Computed values

La2Ru3RhGe4 (P-4m2), neutral La self-interstitial, supercell of 30 atoms by BEEF-vdW -> N(E) within ~0.4 eV of EF 0.485 states/eV per atom
Al2NP (P-4m2), N-site Ge, substituted fraction x = 1/8 by LDA -> N(E) within ~0.4 eV of EF 0.108 states/eV per atom
Hf3TaS2Se6 (P2/m), neutral Se-site vacancy (next to 1 Hf and 2 Ta), supercell of 36 atoms by HLE17 -> N(E) within ~0.4 eV of EF 0.273 states/eV per atom
Ti6CSb (R-3), Sb-site Pb, substituted fraction x = 1/4 by r2SCAN+SOC -> N(E) within ~0.4 eV of EF 0.728 states/eV per atom
MgCu2SnSe4 (P-42m) by r²SCAN (remark: doubtful: the average over energy may be far from the value at the Fermi level itself, and can even change the other way) -> N(E) within ~0.4 eV of EF 0.206 states/eV per atom
Sc2Cu4Ga3Al (P-4m2) by HISS -> N(E) within ~0.4 eV of EF 0.386 states/eV per atom
Ba3LaAu4 (P4/mmm), Au-site Pt (8-fold site), substituted fraction x = 1/16 by r2SCAN+SOC -> N(E) within ~0.4 eV of EF 0.695 states/eV per atom
Mn5Si3-type Ti5Si3 by LDA (VWN) -> N(E) within ~0.4 eV of EF 0.727 states/eV per atom
Ca2Ru2O7 (I41/amd), O-site Se (next to 4 Ca), substituted fraction x = 1/28 by vdW-DF3-opt2 -> N(E) within ~0.4 eV of EF 0.571 states/eV per atom
Pt3Se4Te2 (R3), S substituting for Te (site 2 of 2), 1 in 8 by LDA -> N(E) within ~0.4 eV of EF 0.326 states/eV per atom
beta-Hg, neutral H in an interstitial position, supercell of 32 atoms by HSE06 (remark: doubtful) -> N(E) within ~0.4 eV of EF 0.192 states/eV per atom
Ti2TaW2N5 (P3m1), N-site C (next to 3 Ta and 3 Ti), substituted fraction x = 1/20 by SG4 -> N(E) within ~0.4 eV of EF 0.431 states/eV per atom
Nb4W2RuCu (R-3m), neutral W-site vacancy, supercell of 32 atoms by r2SCAN+SOC -> N(E) within ~0.4 eV of EF 0.593 states/eV per atom
MgCu2Zn10 (P-1), neutral Zn vacancy (14-fold site), 26-atom cell by HISS -> N(E) within ~0.4 eV of EF 0.230 states/eV per atom
Ba3Nb2TiO9 (P-3m1), neutral O-site vacancy (next to 2 Nb), supercell of 30 atoms by r²SCAN -> N(E) within ~0.4 eV of EF 0.334 states/eV per atom
Y3GaN (Pm-3m), neutral Ga-site vacancy, supercell of 40 atoms by LDA -> N(E) within ~0.4 eV of EF 0.588 states/eV per atom
vacancy-ordered double perovskite K2RuBr6, neutral K self-interstitial, supercell of 36 atoms by vdW-DF-cx -> N(E) within ~0.4 eV of EF 0.477 states/eV per atom, spin polarisation of the electronic states near the Fermi level -67.90 %, M_tot per cell 6.973 Bohr magnetons, largest local spin magnetic moment μ_spin 1.312 Bohr magnetons
La3TiBi5 (P63/mcm) by HSE06 (remark: doubtful) -> N(E) within ~0.4 eV of EF 0.249 states/eV per atom
Sc2Ni3Cu3 (R32) by SCAN+rVV10 -> N(E) within ~0.4 eV of EF 0.527 states/eV per atom
La3Rh2C2N3 (I4/mmm) by PBEsol -> N(E) within ~0.4 eV of EF 0.299 states/eV per atom
Pt3Cu2Al10 (C2/m), neutral Al interstitial, 45-atom cell by SOGGA -> N(E) within ~0.4 eV of EF 0.330 states/eV per atom
Ru5Rh2Al7 (P2/m) by HISS -> N(E) within ~0.4 eV of EF 0.293 states/eV per atom
Ru4Rh3Co5 (P3m1), Pt substituting for Co (site 5 of 5), 20% Pt by vdW-DF-cx -> N(E) within ~0.4 eV of EF 1.194 states/eV per atom, spin polarisation of the electronic states near the Fermi level -0.16 %, M_tot per cell 5.635 Bohr magnetons, largest local spin magnetic moment μ_spin 1.672 Bohr magnetons
Ta2Mo2S3Se5 (P3m1) by optB88-vdW -> N(E) within ~0.4 eV of EF 0.381 states/eV per atom
MgYGe (I4/mmm), Ge-site Sn, substituted fraction x = 1/10 by LDA -> N(E) within ~0.4 eV of EF 0.361 states/eV per atom
SrMgHfPt2 (I-4m2) by MVS -> N(E) within ~0.4 eV of EF 0.584 states/eV per atom
Fe2Pt5Ni3 (C2/m) by PBEsol -> N(E) within ~0.4 eV of EF 1.054 states/eV per atom, spin polarisation of the electronic states near the Fermi level -24.12 %, largest local spin magnetic moment μ_spin 3.005 Bohr magnetons
Y7Au2Te2 (Imm2), Te-site Cl (8-fold site), substituted fraction x = 1/6 by r²SCAN -> N(E) within ~0.4 eV of EF 0.852 states/eV per atom
Ge3C2 (Imm2), neutral H in an interstitial position, supercell of 30 atoms by PBEsol (remark: doubtful: it relaxed to a cell whose proportions differ from the given one's by over 8%) -> N(E) within ~0.4 eV of EF 0.065 states/eV per atom
Zr2AuAl2 (C2/m) by PBEsol -> N(E) within ~0.4 eV of EF 0.630 states/eV per atom
PtAu2Zn (P4/mmm), neutral Zn-on-Pt antisite, 32-atom cell by HSE06 -> N(E) within ~0.4 eV of EF 0.186 states/eV per atom
IrO2 (Pa-3), O-site H, 12.5% H-doped by vdW-DF2 -> N(E) within ~0.4 eV of EF 0.511 states/eV per atom